## Cs₃AlTe₃ [#14], (1 0 0)-oriented surface, top layer Cs, then CsTe
r2SCAN+rVV10 results
surface formation energy: 0.20 J/m^2

## Ba3Al2Ge2 [Immm], (013) surface, ending in Ba over Al
r²SCAN results
surface formation energy: 0.71 J/m^2

## V3Mo3Sb2 [R32], (10-11) surface, ending in half a plane of V over VMoSb
r²SCAN results
surface formation energy: 1.98 J/m^2

## D03 Mn₃Si, (1 1 0)-oriented surface, top layer Mn₃Si, then Mn₃Si
r²SCAN results
surface formation energy: 1.78 J/m^2